First-principles data

NaAg3S2 (space group Fd-3m) | r2SCAN (on a learned potential's structures, which DFT didn't relax again where its forces were small, with any size correction from that potential's own relaxations) | 3D percolation barrier for vacancy-mediated Na migration: 0.69 eV